DFT results

According to DFT (PBEsol), AgCuCoSn [Pmm2, orthorhombic] (+4.5% shear strain between [010] and [100]) has a density of states within about 0.2 eV of the Fermi energy of 0.492 states/eV per atom, a strain energy per atom of 5.784 meV/atom and a shear stress component of 2.715 GPa.
At the GFN1-xTB (tight binding) level, NbWS4 [P-6m2, hexagonal] (+2% uniaxial strain along [11-20]) shows a density of states within about 0.2 eV of the Fermi energy of 0.753 states/eV per atom, a strain energy per atom of 2.943 meV/atom and an applied uniaxial stress (σ > 0 for tension) of 2.643 GPa.
At the DFT (PBE) level, a 2D form of TiSnSe4 shows a density of states within about 0.2 eV of the Fermi energy of 0.202 states/eV per atom.
According to revPBE, half-Heusler IrMnSb (-2.4% uniaxial strain along [001]) has a density of states within about 0.2 eV of the Fermi energy of 0.470 states/eV per atom, an average band velocity magnitude at E_F of 4.290 10⁵ m/s, an electron spin polarization in an energy window around E_F of 47.06 % and a highest spin moment of any atom of 3.268 Bohr magnetons.
According to DFT (PBE), Co3PdMn2 [P3m1, trigonal] (remark: doubtful: the cell isn't fully relaxed) has a density of states within about 0.2 eV of the Fermi energy of 1.259 states/eV per atom, an electron spin polarization in an energy window around E_F of -39.19 % and a highest spin moment of any atom of 1.784 Bohr magnetons.
At the WC level, Ba2InBi [Amm2] (+1.2% shear strain between [100] and [001]) shows a density of states within about 0.2 eV of the Fermi energy of 0.527 states/eV per atom, an average band velocity magnitude at E_F of 3.671 10⁵ m/s, a strain energy per atom of 0.150 meV/atom and a shear stress component of 0.099 GPa.
At the DFT (PBEsol) level, TiMo7 [C2/m, monoclinic] (-1% uniaxial strain along [001]) shows a density of states within about 0.2 eV of the Fermi energy of 0.508 states/eV per atom.
At the DFT (r2SCAN) level, TiWO5 [Amm2, orthorhombic] shows a density of states within about 0.2 eV of the Fermi energy of 0.052 states/eV per atom.
At the optB88-vdW level, NbReS2Se2 [P3m1, trigonal] shows a density of states within about 0.2 eV of the Fermi energy of 0.775 states/eV per atom and a highest spin moment of any atom of 0.001 Bohr magnetons.
At the DFT (PBE) level, gallium antimonide [P63/mmc, hexagonal] shows a density of states within about 0.2 eV of the Fermi energy of 0.609 states/eV per atom and an average band velocity magnitude at E_F of 9.045 10⁵ m/s.
At the DFT (PBEsol) level, AuCu3Sn4 [C2/m, monoclinic] (+3% shear strain between [010] and [100]) shows a density of states within about 0.2 eV of the Fermi energy of 0.318 states/eV per atom and a strain energy per atom of 2.066 meV/atom.
At the DFT (r2SCAN) level, B2 cobalt aluminide [Pm-3m, cubic] (at 6 GPa) shows a density of states within about 0.2 eV of the Fermi energy of 0.328 states/eV per atom and an average band velocity magnitude at E_F of 3.044 10⁵ m/s.
At the DFT (r2SCAN) level, TiTa3Mo4 [Cmm2] (+0.5% biaxial strain in the (010) plane) shows a density of states within about 0.2 eV of the Fermi energy of 0.899 states/eV per atom, a strain energy per atom of 0.794 meV/atom and a mean in-plane stress σ_∥ (positive = tensile) of 1.403 GPa.
At the DFT (r2SCAN) level, PbCdSe2 [P-6m2, hexagonal] (on the lattice of PbZnSe2) shows a density of states within about 0.2 eV of the Fermi energy of 0.362 states/eV per atom.
According to SCAN, W3Ag [P2/m, monoclinic] has a density of states within about 0.2 eV of the Fermi energy of 0.674 states/eV per atom.
According to DFT (PBE), MnFePdNi [Pmmm] has a density of states within about 0.2 eV of the Fermi energy of 1.021 states/eV per atom, an average band velocity magnitude at E_F of 2.892 10⁵ m/s, an electron spin polarization in an energy window around E_F of -56.40 % and a highest spin moment of any atom of 3.380 Bohr magnetons.
According to DFT (r2SCAN), CoPdTe4 [P2/m] (-2.4% biaxial strain in the (001) plane) has a density of states within about 0.2 eV of the Fermi energy of 0.337 states/eV per atom.
According to DFT (r2SCAN), YbNi2SiGe [I4mm, tetragonal] (+6.75% shear strain between [100] and [001]) has a density of states within about 0.2 eV of the Fermi energy of 0.572 states/eV per atom.
According to BLYP, LaTiFe4Si4 [C2/m, monoclinic] (-1.5% uniaxial strain along [010]) has a density of states within about 0.2 eV of the Fermi energy of 0.951 states/eV per atom and an electron spin polarization in an energy window around E_F of -20.42 %.
At the DFT (PBEsol) level, ReNiP [F-43m, cubic] shows a density of states within about 0.2 eV of the Fermi energy of 1.039 states/eV per atom and an average band velocity magnitude at E_F of 2.142 10⁵ m/s.
According to DFT (PBEsol), Zr2FePt3 [R-3m, rhombohedral] (+1.8% shear strain between [0001] and [1-100]) has a density of states within about 0.2 eV of the Fermi energy of 1.020 states/eV per atom, an electron spin polarization in an energy window around E_F of -41.17 %, a highest spin moment of any atom of 2.318 Bohr magnetons, a strain energy per atom of 1.128 meV/atom and a shear stress component of 1.311 GPa.
According to DFT (PBE), NiAs-type molybdenum mononitride (+1% biaxial strain in the (0001) plane) has a density of states within about 0.2 eV of the Fermi energy of 0.462 states/eV per atom and an average band velocity magnitude at E_F of 6.940 10⁵ m/s.
According to DFT (r2SCAN), PdAuPb4 [I422, tetragonal] (+2.4% biaxial strain in the (001) plane, other dimensions held) has a density of states within about 0.2 eV of the Fermi energy of 0.451 states/eV per atom and a mean in-plane stress σ_∥ (positive = tensile) of 2.988 GPa.
At the DFT (PBE) level, Ge3Sn [R3m] shows a density of states within about 0.2 eV of the Fermi energy of 0.076 states/eV per atom.
According to PW91, MoAg [Cmmm] (+2.4% biaxial strain in the (010) plane) (remark: doubtful: it relaxed to a cell whose proportions differ from the given one's by over 8%) has a density of states within about 0.2 eV of the Fermi energy of 0.696 states/eV per atom, an average band velocity magnitude at E_F of 5.242 10⁵ m/s, a strain energy per atom of 8.561 meV/atom and a mean in-plane stress σ_∥ (positive = tensile) of 3.252 GPa.
At the DFT (PBEsol) level, IrNi3GeSi3 [Pm, monoclinic] (+1.5% biaxial strain in the (001) plane) shows a density of states within about 0.2 eV of the Fermi energy of 0.289 states/eV per atom, a strain energy per atom of 5.133 meV/atom and a mean in-plane stress σ_∥ (positive = tensile) of 4.277 GPa.
According to DFT (PBEsol), a 2D form of Ga2STe2 has a density of states within about 0.2 eV of the Fermi energy of 0.364 states/eV per atom.
At the DFT (PBE) level, RhBi [P63/mmc, hexagonal] (on the lattice of PtBi) shows a density of states within about 0.2 eV of the Fermi energy of 0.897 states/eV per atom, an average band velocity magnitude at E_F of 5.217 10⁵ m/s, a direction-averaged ω_p of 5.618 eV, an unscreened plasma energy in the basal plane of 5.817 eV, an ω_p ∥ c of 5.197 eV and a direction-averaged ρλ of 9.172 10⁻¹⁶ Ω m².
At the optB88-vdW level, indium [R-3m, rhombohedral] (remark: doubtful: the k-mesh, or the interpolation on it, may be too coarse) shows a density of states within about 0.2 eV of the Fermi energy of 0.496 states/eV per atom and an average band velocity magnitude at E_F of 11.31 10⁵ m/s.
At the DFT (r2SCAN) level, B2NAs [P3m1, trigonal] shows a density of states within about 0.2 eV of the Fermi energy of 0.015 states/eV per atom.
At the DFT (PBE) level, SnSiGe2 [R-3m, rhombohedral] (+2.25% biaxial strain in the (0001) plane) shows a density of states within about 0.2 eV of the Fermi energy of 0.145 states/eV per atom, a strain energy per atom of 8.120 meV/atom and a mean in-plane stress σ_∥ (positive = tensile) of 2.216 GPa.
According to DFT (PBE), Ag3Cu2NiSn2 [Pm, monoclinic] (-0.75% biaxial strain in the (001) plane) has a density of states within about 0.2 eV of the Fermi energy of 0.385 states/eV per atom, a strain energy per atom of 0.738 meV/atom and a mean in-plane stress σ_∥ (positive = tensile) of -0.840 GPa.